We ran r2SCAN on Ti3Zn3O [Fd-3m] and found that its elongation of the equilibrium shape is 1, its flatness of the equilibrium shape is 1, its share of the equilibrium shape on its main form of face is 40 %, its mean surface energy of the equilibrium shape is 1.871 J/m², its formation energy of a 5 nm particle is -0.843 eV per atom and its sphericity of the equilibrium shape is 0.98.